First-principles data

Within SevenNet-l3i5 (machine-learned potential), La₂OSe₂ (Cmc2₁, orthorhombic) (remark: doubtful: it relaxed to a cell whose proportions differ from the given one's by over 8%) is found to have a lowest optical phonon at the zone centre (negative if imaginary) of 58.76 cm⁻¹.
The (100) surface of Zr3Nb2N5 (C2/m) (13.8 Å film) was studied in HSE12 (remark: doubtful: it includes the strain energy of another functional's geometry), where its surface energy equals 2.58 J/m2.
Sc2TaV5Ru8 (I4/mmm) was studied in PET-OMat-S (machine-learned potential), where its transverse speed of sound in a polycrystal equals 3.058 km/s and its elastic Debye temperature equals 416.9 K.
ordered Cs₀.₅K₀.₅NaTe₀.₇₅Se₀.₂₅ (Pm, monoclinic) was studied in LAK, where its theoretical band gap equals 2.45 eV.
Within PET-MAD-S 1.6 (machine-learned potential), the S_Mo⁰ defect (site 1 of 2) in WMo₂SnS₈ (P3m1, trigonal) (36-site supercell, all Δμ = 0 relative to the elemental phases) (remark: doubtful: it includes the strain energy of another functional's geometry) is found to have a defect formation energy of 5.47 eV.
Within DFT (r2SCAN), the Br_I defect (site 2 of 2) in Na₂GaI₃ (Immm, orthorhombic) (1-in-27 replacement) is found to have a lattice constant a of 4.591 Å, a lattice constant b of 6.506 Å, a lattice constant c of 13.84 Å, a mean distance from the doped site to its 6 nearest neighbours of 3.134 Å and a change in volume per atom of -0.629 %.
the (0 1 0) BaAg surface (Pnma, orthorhombic) (d_slab = 7.3 Å) was studied in SOGGA, where its density of states within about 0.2 eV of the Fermi level equals 0.730 states/eV per atom.
The Co_Fe defect in Mn₂Fe₂PtNi₁₁ (P2/m, monoclinic) (1-in-4 replacement) was studied in DFT-PBEsol, where its density of states within about 0.4 eV of the Fermi level equals 0.982 states/eV per atom, its spin polarisation near the Fermi level equals -26.85 %, its net spin moment of the cell equals 38.18 μB and its largest spin moment on one atom equals 3.257 μB.
Within DFT-PBEsol, the Pdᵢ⁰ defect in BaPd₄B (Pnma, orthorhombic) (24-atom supercell) is found to have a density of states within about 0.4 eV of the Fermi level of 0.296 states/eV per atom.
the (112̄0) Hf₂C surface (R3̄m, rhombohedral) (d_slab = 8.2 Å) was studied in DFT-PBEsol, where its work function equals 3.28 eV.
the (1 0 0) Rh₃BSn surface (I4/mcm, tetragonal) (d_slab = 11.4 Å) was studied in DFT (r2SCAN), where its density of states within about 0.2 eV of the Fermi level equals 0.392 states/eV per atom.
ordered Ta₀.₇₅Nb₀.₂₅C (Fmm2, orthorhombic) was studied in DFT (r2SCAN), where its theoretical band gap equals 0.00 eV.
Within rev-vdW-DF2, the Gaᵢ⁰ defect in In₃Ga₂AlAs₆ (Pm, monoclinic) (24-site supercell, all Δμ = 0 relative to the elemental phases) (remark: doubtful: it includes the strain energy of another functional's geometry) is found to have a defect formation energy of 2.18 eV.
The Ca_La defect in La₂Ru₂CGe₂ (C2/m, monoclinic) (1-in-8 replacement) was studied in DFT (r2SCAN), where its density of states within about 0.4 eV of the Fermi level equals 0.475 states/eV per atom.
Al substituting for Ga in Mg5GaSn (P4/mmm) (1 in 8) was studied in DFT-PBEsol (remark: doubtful), where its density of states within about 0.4 eV of the Fermi level equals 0.292 states/eV per atom.
Within hybrid DFT (HSE06), the Ca_In defect in cubic indium monoarsenide (F4̄3m, cubic) (1-in-16 replacement) (remark: doubtful: it includes the strain energy of another functional's geometry) is found to have a substitution energy of 0.17 eV.